Computed values

Within r2SCAN, MgSn3O4 [Amm2] is found to have an average electron effective mass of 0.31 m0.
Within r2SCAN, chalcopyrite zinc silicon nitride (-2% equibiaxial strain in (110)) is found to have a strain energy per atom of 11.82 meV per atom and an average of the two in-plane principal stresses (tension taken as positive) of -9.410 GPa.
Within r2SCAN, the barium gallium nitride Ba3GaN3 [P63/m] is found to have an a-axis lattice constant of 8.010 Å, a c-axis length of 5.765 Å, a density of 5.430 g/cm3 and a mean nearest-neighbour distance of 2.235 Å.
Within r2SCAN, CoNiTe2O2 [P4mm] (+2.4% equibiaxial strain in (001)) (remark: doubtful: the cells may be in different spin or electronic states, so their differences needn't come from the stated change) is found to have an atomic volume of 17 Å³ per atom.
ordered Mg0.5Zn0.5Lu [Fm-3m] was studied in HSE06, where its density of states within about 0.2 eV of the Fermi energy equals 0.638 states/eV per atom, its mean Fermi velocity ⟨vF⟩ equals 4.405 10⁵ m/s, its Hill shear modulus equals 34.61 GPa, its polycrystalline Young's modulus (Hill) equals 85.49 GPa, its elastic tensor component C11 equals 78.16 GPa and its elastic tensor component C12 equals 41.60 GPa.
the magnesium indium hafnium oxide MgIn2HfO6 [R3] was studied in PBEsol (remark: without LO-TO splitting), where its highest Γ-point phonon frequency equals 654 cm^-1.
NbCoIrSi2 [I-4m2] was studied in RPA@PBEsol (remark: doubtful: it includes the strain energy of another functional's geometry), where its E_form equals -0.5 eV per atom.
Within revTPSS, BeCdSn2As4 [I-42m] (remark: doubtful: it includes the strain energy of another functional's geometry) is found to have an E_form of -0.1 eV per atom.
the calcium tungsten sulfide Ca2WS5 [C2] was studied in TASK, where its average electron effective mass equals 1.91 m0.
Within PBEsol, intermetallic RuPt4 [I4/m] is found to have a density of states within about 0.2 eV of the Fermi energy of 1.338 states/eV per atom, a Hill shear modulus of 122.6 GPa, a polycrystalline Young's modulus (Hill) of 323.8 GPa, an elastic tensor component C11 of 445.6 GPa, an elastic tensor component C12 of 219.1 GPa and an elastic tensor component C13 of 238.2 GPa.
Ca2Mg2SiGe [Pmc21] was studied in r2SCAN, where its elastic Debye temperature θD equals 456.8 K.
Within GAM, the aluminum hafnium nitride AlHf4N4 [I4/m] (under 16 GPa pressure) is found to have an atomic volume of 12 Å³ per atom.